Calculated properties

When an O atom (neighbours Ga at 1.87 Å (which has 4 O), Zn at 2.02 Å (4 O), Zn at 2.05 Å (4 O), Ga at 2.13 Å (4 O); 2.53 Å from the defect) at an O vacancy holding two H (charge 0; as two H on metals; the missing O was bonded to 2 In, 1 Ga and 1 Zn; nearest metals Ga at 1.7 Å, Zn at 2.1 Å, In at 2.5 Å, In at 2.8 Å and Ga at 2.9 Å) in low-density non-crystalline InGaZnO$_4$ (mass density 5.53 g/cm³) is calculated with LAK on r2SCAN geometries (remark: such values missed their lab check; a learned potential made the glass; the sign means little, as η is near 1), the NQCC C_Q for ¹⁷O is 2.63 MHz and the EFG asymmetry parameter η is 0.94.